| Crystal | Space group | System | Functional | Remark | Near-Fermi-level density of states (DOS, window half-width ≈ 0.4 eV) [states/eV per atom] |
|---|---|---|---|---|---|
| NiWO4 | #65 | ISPIN = 1 | DFT (LDA) | doubtful | 0.577 |
| Mg14MoGa | #38 | - | DFT-r2SCAN | - | 0.526 |
| HfZr2NbO8 | #115 | uniaxial strain ε = +3% along [100] | DFT-PBEsol | doubtful | 0.253 |
| WRuS4 | #14 | under an applied pressure of 5 GPa | WC | - | 0.624 |